DFT results

[GGA-PBEsol] rhombohedral LaNiO3, +2.4% uniaxial deformation along [1-100], cell otherwise fixed: strain energy per atom = 4.909 meV/atom, uniaxial stress (+ tensile, − compressive) = 5.962 GPa